First-principles data

crystal; space group; functional; result
LaGeS3; P2_1/c, monoclinic; r²SCAN; "average phonon frequency of the La atoms 95 cm-1; average phonon frequency of the Ge atoms 217 cm-1; average phonon frequency of the S atoms 225 cm-1"
rock salt PbSe; -; r2SCAN+rVV10; "average phonon frequency of the Pb atoms 57 cm-1; average phonon frequency of the Se atoms 107 cm-1"
Cs7Au5O2; Immm, orthorhombic; r²SCAN; "average phonon frequency of the Cs atoms 55 cm-1; average phonon frequency of the Au atoms 44 cm-1; average phonon frequency of the O atoms 318 cm-1"
Mg2MnTe3; Cc; r2SCAN+rVV10; "average phonon frequency of the Mg atoms 227 cm-1; average phonon frequency of the Mn atoms 154 cm-1; average phonon frequency of the Te atoms 95 cm-1"
CaNiP2O7; P-1; r2SCAN+U; "average phonon frequency of the Ca atoms 210 cm-1; average phonon frequency of the Ni atoms 202 cm-1; average phonon frequency of the P atoms 643 cm-1; average phonon frequency of the O atoms 526 cm-1"
AlOCl; Pmmn, orthorhombic; r2SCAN+rVV10; "average phonon frequency of the Al atoms 392 cm-1; average phonon frequency of the O atoms 519 cm-1; average phonon frequency of the Cl atoms 217 cm-1"
SnP2O7; P21/c; r²SCAN; "average phonon frequency of the Sn atoms 213 cm-1; average phonon frequency of the P atoms 658 cm-1; average phonon frequency of the O atoms 532 cm-1"
NiMoF6; R-3, rhombohedral; r2SCAN+U; "average phonon frequency of the Ni atoms 231 cm-1; average phonon frequency of the Mo atoms 262 cm-1; average phonon frequency of the F atoms 300 cm-1"
BeAs2; C2/c, monoclinic; r²SCAN; "average phonon frequency of the Be atoms 504 cm-1; average phonon frequency of the As atoms 185 cm-1"
Y4GeTe4; C2/m, monoclinic; r2SCAN+rVV10; "phonon band center 123 cm-1; Debye temperature from the mean lattice vibrational frequency 235 K; width of the largest phonon bandgap 0 cm-1; zero-point energy (ZPE) 22.8 meV/atom; specific heat capacity at constant volume cV (T = 298 K) 0.232 J g⁻¹ K⁻¹"
TaSe3; P2_1/m, monoclinic; r2SCAN+rVV10; "average phonon frequency of the Ta atoms 141 cm-1; average phonon frequency of the Se atoms 165 cm-1"
KNaNbOF5; P4/nmm, tetragonal; r²SCAN; "average phonon frequency of the K atoms 118 cm-1; average phonon frequency of the Na atoms 206 cm-1; average phonon frequency of the Nb atoms 266 cm-1; average phonon frequency of the O atoms 411 cm-1; average phonon frequency of the F atoms 274 cm-1"
In2S3; R-3; r²SCAN; "average phonon frequency of the In atoms 114 cm-1; average phonon frequency of the S atoms 231 cm-1"
MoPt; Pmma; r²SCAN; "average phonon frequency of the Mo atoms 192 cm-1; average phonon frequency of the Pt atoms 136 cm-1"
Sr4CaTe5; I4/mmm, tetragonal; r2SCAN+rVV10; "average phonon frequency of the Sr atoms 110 cm-1; average phonon frequency of the Ca atoms 137 cm-1; average phonon frequency of the Te atoms 90 cm-1"
CaRe3(OH)3S4·3H2O; P-3; r2SCAN+rVV10; "average phonon frequency of the Ca atoms 213 cm-1; average phonon frequency of the Re atoms 211 cm-1; average phonon frequency of the O atoms 389 cm-1; average phonon frequency of the H atoms 1649 cm-1; average phonon frequency of the S atoms 297 cm-1"
NaBa4Sb3O12; Im-3m; r²SCAN; "average phonon frequency of the Na atoms 253 cm-1; average phonon frequency of the Ba atoms 104 cm-1; average phonon frequency of the Sb atoms 231 cm-1; average phonon frequency of the O atoms 386 cm-1"
Na(CH4ON2)Cl·H2O; C2, monoclinic; r2SCAN+rVV10; "average phonon frequency of the Na atoms 184 cm-1; average phonon frequency of the C atoms 1002 cm-1; average phonon frequency of the O atoms 431 cm-1; average phonon frequency of the N atoms 627 cm-1; average phonon frequency of the H atoms 1686 cm-1; average phonon frequency of the Cl atoms 130 cm-1"
Sr2V3O9; Cc, monoclinic; r2SCAN+U; "average phonon frequency of the Sr atoms 115 cm-1; average phonon frequency of the V atoms 388 cm-1; average phonon frequency of the O atoms 428 cm-1"
Ho2Be2SiO7; P-42_1m, tetragonal; r²SCAN; "average phonon frequency of the Ho atoms 137 cm-1; average phonon frequency of the Be atoms 700 cm-1; average phonon frequency of the Si atoms 601 cm-1; average phonon frequency of the O atoms 502 cm-1"
β-NaHSO4; -; r²SCAN; "average phonon frequency of the Na atoms 171 cm-1; average phonon frequency of the H atoms 1661 cm-1; average phonon frequency of the S atoms 677 cm-1; average phonon frequency of the O atoms 504 cm-1"
BaNd2ZnS5; I4/mcm, tetragonal; r²SCAN; "average phonon frequency of the Ba atoms 74 cm-1; average phonon frequency of the Nd atoms 108 cm-1; average phonon frequency of the Zn atoms 159 cm-1; average phonon frequency of the S atoms 213 cm-1"
petalite (LiAlSi4O10); -; r²SCAN; "average phonon frequency of the Li atoms 426 cm-1; average phonon frequency of the Al atoms 499 cm-1; average phonon frequency of the Si atoms 612 cm-1; average phonon frequency of the O atoms 526 cm-1"
half-Heusler TiNiSn; F-43m, cubic; r²SCAN; "average phonon frequency of the Ti atoms 226 cm-1; average phonon frequency of the Ni atoms 213 cm-1; average phonon frequency of the Sn atoms 152 cm-1"
BaDy2CuO5; Pnma, orthorhombic; r²SCAN; "average phonon frequency of the Ba atoms 100 cm-1; average phonon frequency of the Dy atoms 147 cm-1; average phonon frequency of the Cu atoms 217 cm-1; average phonon frequency of the O atoms 380 cm-1"
Te2Se; P6_3mc, hexagonal; r2SCAN+rVV10; "average phonon frequency of the Te atoms 94 cm-1; average phonon frequency of the Se atoms 104 cm-1"
Na8UO6; R-3, rhombohedral; r2SCAN+rVV10; "phonon band center 257 cm-1; Debye temperature from the mean lattice vibrational frequency 492 K; width of the largest phonon bandgap 47 cm-1; zero-point energy (ZPE) 47.7 meV/atom; specific heat capacity at constant volume cV (T = 298 K) 0.626 J g⁻¹ K⁻¹"
hexagonal La(OH)3; P6_3/m, hexagonal; r²SCAN; "average phonon frequency of the La atoms 135 cm-1; average phonon frequency of the O atoms 348 cm-1; average phonon frequency of the H atoms 1559 cm-1"
MgIrF6; P312, trigonal; r²SCAN; "average phonon frequency of the Mg atoms 315 cm-1; average phonon frequency of the Ir atoms 195 cm-1; average phonon frequency of the F atoms 319 cm-1"
BaPb5S6; C2/m, monoclinic; r2SCAN+rVV10; "average phonon frequency of the Ba atoms 92 cm-1; average phonon frequency of the Pb atoms 58 cm-1; average phonon frequency of the S atoms 167 cm-1"
Pr2O2Se; P-3m1; r²SCAN; "average phonon frequency of the Pr atoms 140 cm-1; average phonon frequency of the O atoms 372 cm-1; average phonon frequency of the Se atoms 142 cm-1"
alpha-MnMoO4-type CrVO4; C2/m; r2SCAN+U; "average phonon frequency of the Cr atoms 307 cm-1; average phonon frequency of the V atoms 420 cm-1; average phonon frequency of the O atoms 456 cm-1"